cobalt substituted for nickel at the Σ11 (113)[1-10] symmetrical tilt grain boundary in fluorite-structured NiSi2, one solute atom per 0.72 nm² by GGA-PBEsol (remark: not checked against measurements) → solute binding energy at the most stable site relative to a substitutional site in bulk NiSi2, negative if bound 0.19 eV